added Rh atom in borophosphosilicate glass, 3 B + 2 P per 14 Si, mean over the most stable site of each cell
functional: PBEsol on r²SCAN geometries
remark: not checked against measurements; the glass is a bond-switching model; inside a band
triple donor level (3+/2+) above Ev: -0.33 eV

wurtzite aluminum nitride, silicon–vacancy complex (SiAl–VAl), spin magnetic moments of 2 and 1 μB in charge states 0 and -1, respectively
functional: DD-r²SCAN
remark: such values missed their lab check
full width at half maximum of the emission band at 0 K for electron capture at charge 0: 0.55 eV
emission FWHM at 0 K for hole capture in charge state -1: 0.51 eV

N on Si's site near the interface of SiO2 on Si(001) (model 3), 3.9 Å into the Si from interface 1
functional: r²SCAN
remark: one site in one model; shallow levels aren't counted
preferred charge state for a Fermi level at the Si valence-band edge: 0.00 e
stable charge state at the Si CBM: -1 e

HfZrO4 (HZO) (Pc), tungsten atom occupying a hafnium lattice site (WHf), polar orthorhombic phase, Hf and Zr in alternate (001) planes, charge 0, spin 1, about C1 symmetry, nucleus: O with 1 W at 2.08 Å, 2 Zr at 2.14 to 2.26 Å and 1 Hf at 2.26 Å, 2.08 Å from the atom with the most spin
functional: PBEsol on HSE06 geometries
isotropic hyperfine parameter a for ¹⁷O: 1.27 MHz
¹⁷O anisotropic hfi parameter (A∥ − a)/2: 2.47 MHz
electric quadrupole interaction constant eQV_zz/h of O-17: -2.60 MHz
spin density integrated over the atom's Voronoi cell: 0.066 electrons

Br-passivated Si(001)-(2×1), neutral Sn atom on Si's site, periodic surface cell, 2.36 nm²
functional: RPBE//r²SCAN+rVV10
remark: r2SCAN+rVV10 missed its lab check
ΔE_seg (L9 → L1, surface layer), <0 favourable: -0.30 eV
segregation energy from the ninth to the second atomic layer, negative if favourable: -0.09 eV
segregation energy from the ninth to the third atomic layer (between the dimer rows), negative if favourable: -0.20 eV
segregation energy from the ninth to the third atomic layer (under a dimer row), negative if favourable: 0.06 eV
E_seg(9→4), inter-row site, negative = favourable: -0.18 eV
segregation energy from layer 9 to layer 4 (beneath a dimer row), negative if favorable: 0.12 eV

fluorinated bixbyite Y2O3(111), with 3.1 F per nm², reaction Y(OCH3)2* + F* + CH3OH(g) → Y(OCH3)3* + HF(g) at a top Y atom (originally bonded to 3 O and 3 F), 1.94 nm² cell
functional: ωB97M-V//r²SCAN+rVV10
remark: not checked against measurements
reaction energy of ligand uptake: 0.53 eV

Σ5 (670)/(9-20)[001] asymmetric tilt grain boundary in fcc Rh
functional: PBEsol + Landauer transport
remark: the same calculation in r2SCAN missed its lab check
specific resistance: 0.456 fΩ m²
mean electron reflection probability for incidence from the (670) grain: 51.0 %
mean electron reflection probability for incidence from the (9-20) grain: 52.0 %
Landauer G/A: 1.129 ×10¹⁵ S/m²

elementary step Al(CH3)2Cl* + RuF5* → Al(CH3)2ClF* + RuF4* on Al/Ru-terminated RuAl(110)
functional: harmonic transition-state theory on RPBE//rev-vdW-DF2
remark: the path may rise further; only an estimate, as no saddle converged; further bonds break past the saddle
log10 of the forward reaction rate per site in s⁻¹ at unit coverages and 200 °C: 9.8
log10 of the forward reaction rate per site in s⁻¹ at unit coverages and 300 °C: 10.1
log10 of the forward reaction rate per site in s⁻¹ at unit coverages and 400 °C: 10.4